Simulation summary

Ga2AlAsSb2 (Imm2), (010) surface, 6.4 Å film / PBE / mean distance to the nearest neighbour: 2.589 Å / distance between the film's outermost nuclei: 4.901 Å / shortest distance between two atoms: 2.499 Å